formula; system; method; remark; σ of the defect formation energy E^f over all sampled sites for q = +2 [eV]; σ of the defect formation energy E^f over all sampled sites for q = 0 [eV]
oxygen vacancy occupied by two hydrogen atoms in low-density amorphous InGaZnO4 (5.24 g/cm³); EF − E_CBM = 0, vs. ½O2 and ½H2; HSE06 (relaxed in HSE06); "a learned potential made the glass; not checked against measurements"; 0.24; 0.30